Formula & Space group & Theory & Computed bandgap [eV] \\
\hline
hexagonal ZrSe & P6₃mc & r2SCAN & 0.0 \\